Compound	Space group	Case	Theory	Remark	Result
2H-aluminum nitride	-	Feᵢ center	HSE	-	distance between Fe and its nearest neighbor N in the +3 charge state 2.00 Å; distance between Fe and its nearest neighbor N in the +2 charge state 2.07 Å; distance between Fe and its nearest neighbor N in the +1 charge state 2.05 Å; distance between Fe and its nearest neighbor N in the 0 charge state 2.02 Å
ScAl₇N₈	Cm	Fe_Al center, ordered alloy, Wyckoff position 2a, coordinated by 4 N at an average distance of 1.91 Å	HSE	-	distance between Fe and its nearest neighbor N in the +2 charge state 1.80 Å; distance of the Fe atom from the lattice site, charge +2 0.04 Å; distance between Fe and its nearest neighbor N in the +1 charge state 1.84 Å; distance of the Fe atom from the lattice site, charge +1 0.02 Å; distance between Fe and its nearest neighbor N in the 0 charge state 1.93 Å; distance of the Fe atom from the lattice site, charge 0 0.01 Å
wurtzite InN	P63mc	interstitial Fe	HSE	this charge state isn't settled	distance between Fe and its nearest neighbor N in the +2 charge state 1.96 Å